DFT results

According to PET-MAD (a learned potential), B hopping along Si²⁺-O-Si³⁺ at a Si(001)/SiO2 interface, model A (across 20: Si-O-Si 147°) with charge +1 has an E_f (relative to the atom in c-Si and the same-charge host) of 2.24 eV and a migration energy barrier of 0.932 eV.